{"formula": "La2Au3Sb", "sg": "Pmm2", "xc": "r2SCAN+rVV10", "orientationally averaged coefficient of linear thermal expansion α_L at room temperature from fully quasiharmonic r²SCAN calculations [×10⁻⁶ K⁻¹]": 12.8, "fraction of the positive contribution to thermal expansion canceled by modes with negative Grüneisen parameters at room temperature (r2SCAN) [%]": 2}
{"formula": "BaGe4O9", "sg": "P321", "xc": "r²SCAN", "orientationally averaged coefficient of linear thermal expansion α_L at room temperature from fully quasiharmonic r²SCAN calculations [×10⁻⁶ K⁻¹]": 5.2, "fraction of the positive contribution to thermal expansion canceled by modes with negative Grüneisen parameters at room temperature (r2SCAN) [%]": 1}
{"formula": "Sr2ZnGe2O7", "sg": "P-421m", "xc": "r²SCAN", "orientationally averaged coefficient of linear thermal expansion α_L at room temperature from fully quasiharmonic r²SCAN calculations [×10⁻⁶ K⁻¹]": 10.9, "fraction of the positive contribution to thermal expansion canceled by modes with negative Grüneisen parameters at room temperature (r2SCAN) [%]": 0.00}
{"formula": "rock-salt ZrN", "sg": "Fm-3m", "experimental value": "linear thermal expansion coefficient = 7.2 10⁻⁶/K (B1 (NaCl))", "xc": "r²SCAN", "orientationally averaged coefficient of linear thermal expansion α_L at room temperature from fully quasiharmonic r²SCAN calculations [×10⁻⁶ K⁻¹]": 6.9, "fraction of the positive contribution to thermal expansion canceled by modes with negative Grüneisen parameters at room temperature (r2SCAN) [%]": 0.00}